formula	space group	system	method	result
trigonal MgI2O6	#143	biaxial ε_∥ = -0.8%, (0001) plane	PBE+D3(BJ)	ε_zz (z normal to the (0001) plane) 1.063 %
trigonal Zn3SSeTe	#156	biaxial ε_∥ = -1.5%, (11-20) plane	DFT (PBE)	unit cell dimension a 4.054 Å; c 19.79 Å; D_calc 5.059 g/cc; average nearest-neighbor distance ⟨d_NN⟩ 2.447 Å; shortest center-to-vertex distance in the Se coordination polyhedron 2.450 Å; maximum distance from Se to its first-shell neighbors 2.491 Å